Calculated properties

## InIrS in Pmn21
DD-PBE0 results
theoretical minimum direct band gap: 0.955 eV

## Ca4S3Se in P4/mmm, at 1 gigapascals
HISS results
theoretical band gap: 3.67 eV